Formula; Symmetry; Method; Remark; Mixing energy relative to Sr2SiO4 and Sr2GeO4 in the P21/c structure [meV atom⁻¹]
triclinic Sr8Si3GeO16; P1; MS0; doubtful: it includes the strain energy of another functional's geometry; 2.534
monoclinic Sr4SiGeO8; Pc; MS0; doubtful: it includes the strain energy of another functional's geometry; 3.659
triclinic Sr8SiGe3O16; P1; HSE06 hybrid DFT; -; 2.692